Compound & Symmetry & Case & experiment & Functional & Remark & Enthalpy of formation [eV atom⁻¹] \\
\hline
Mn$_2$Sb & P4/nmm & spins ferromagnetic & Mn2Sb (P4/nmm): formation enthalpy -7.8 kcal/mol (298 K) & DFT-PBE & doubtful: it includes the strain energy of another functional's geometry & 0.13 \\
In$_2$ZnGeO$_6$ & P$\bar{6}$m2 & - & - & DFT-PBEsol & - & -1.52 \\
CuMn2AsSe4 & Cm & - & - & DFT-PBEsol & - & -0.15 \\
ordered Cs$_{0.6}$Na$_{0.4}$Cl & P4/mmm & - & - & PET-MAD-S 1.6 (machine-learned potential) & - & -2.07 \\
LuSbAs & C2 & - & - & rSCAN & doubtful: it includes the strain energy of another functional's geometry & -0.84 \\
TaSi$_4$C$_5$ & P3m1 & - & - & PET-OMat-S (machine-learned potential) & - & -0.10 \\
Al$_2$LuLaO$_6$ & Pmma & - & - & SevenNet-0 (machine-learned potential) & - & -3.31 \\
eta2-CuAl & - & - & formation enthalpy -9.5 kcal/mol (298 K) & DFT-r2SCAN & - & -0.24 \\
Ti$_3$TaSi$_3$Ge & Pm & - & - & optB88-vdW & - & -0.34 \\
ZnSnSe$_2$ & I4/mcm & - & - & RPBE & - & -0.04 \\
ordered Ga$_{0.25}$Al$_{0.75}$N & P3m1 & - & - & DFT-r2SCAN & doubtful: it includes the strain energy of another functional's geometry & -1.43 \\
InBaRbP$_2$ & P$\bar{4}$m2 & - & - & DFT-PBE & - & -0.42 \\
PbGeCO & P3m1 & - & - & DFT (LDA) & doubtful: it includes the strain energy of another functional's geometry & -0.10 \\
VMoS$_3$Se & P3m1 & - & - & DFT-PBE & doubtful: it includes the strain energy of another functional's geometry & -0.80 \\
ordered Hf$_{0.5}$Zr$_{0.5}$B & Pmc2$_1$ & - & - & DFT-PBEsol & - & -0.76 \\
VGeSi & P4mm & - & - & DFT-r2SCAN & doubtful: it includes the strain energy of another functional's geometry & -0.21 \\
HfAl$_2$PbO$_6$ & R32 & - & - & DFT-r2SCAN & - & -2.84 \\
Au$_2$InSb$_3$ & Imm2 & - & - & revPBE+D3(BJ) & doubtful: it includes the strain energy of another functional's geometry & 0.11 \\
NbCuP$_2$ & R$\bar{3}$m & - & - & DFT-PBEsol & - & -0.22 \\
MgSiNSb & P3m1 & - & - & SevenNet-0+D3(BJ) (machine-learned potential) & doubtful: it relaxed to a cell whose proportions differ from the given one's by over 8% & -0.39 \\
CsGe & Cmcm & - & - & SevenNet-0 (machine-learned potential) & - & -0.18 \\
B$_2$NP & P3m1 & - & - & revTPSS & - & -0.22 \\
WSeTe & Pnnm & - & - & DFT-PBE & doubtful: it includes the strain energy of another functional's geometry & -0.30 \\
Pb2SnSe3 & Cmcm & - & - & PET-OMAD-S (machine-learned potential) & - & -0.50 \\
FeNaAs$_2$O$_7$ & C2 & - & - & PBE+U & - & -1.80 \\
BiRuSc$_2$O$_6$ & R3 & - & - & DFT-PBE & doubtful: it includes the strain energy of another functional's geometry & -2.19 \\
InAlN2 & Pna21 & - & - & PET-MAD-S 1.6+D3(BJ) (machine-learned potential) & - & -0.92 \\
Ir2PtNiSi4 & Pm & - & - & PET-OMat-S (machine-learned potential) & - & -0.65 \\
GeGa$_3$SbS$_7$ & P3m1 & - & - & PET-OMat-S (machine-learned potential) & doubtful: it includes the strain energy of another functional's geometry & -0.38 \\
Nb$_5$Hf$_2$N$_7$ & C2/m & - & - & DFT-PBE & - & -1.18 \\
MnFe6Ga6 & Immm & - & - & DFT-PBE & - & -0.15 \\
NbWTa$_2$Se$_8$ & P3m1 & - & - & DFT (LDA) & doubtful: it includes the strain energy of another functional's geometry & -0.77 \\